{"formula": "Mg2(SeO3)F2", "sg": "Pnma, #62", "case": "Sc atom occupying a Mg lattice site, in the growth that favours it most", "xc": "r2SCAN with HSE06 band edges", "remark": "further charges may be stable", "defect formation energy of the +1 charge state for EF at the valence band edge [eV]": -2.06, "defect formation energy of the 0 charge state for EF at the valence band edge [eV]": 2.25, "defect formation energy of the -1 charge state for EF at the valence band edge [eV]": 6.54}
{"formula": "SrC2O2N2", "sg": "R3c, #161", "case": "S atom occupying a N lattice site, site 18b at 0.02 0.12 0.64", "xc": "r2SCAN with HSE06 band edges", "unpaired-spin count for q = +1": 0.00, "unpaired-spin count for q = 0": 1, "unpaired-spin count for q = -1": 0.00}
{"formula": "Ag2HgSiS4(110) surface", "sg": "I-42m, #121", "case": "top layer half a plane of Ag, then S, from the bulk band edges", "xc": "DFT (r2SCAN)", "ionisation energy [eV]": 6.29}
{"formula": "ordered MgSnAs1.5P0.5(001) surface", "sg": "C2, #5", "case": "top layer half a plane of As, then Mg, from the bulk band edges", "xc": "hybrid DFT (HSE06)", "EA [eV]": 3.48}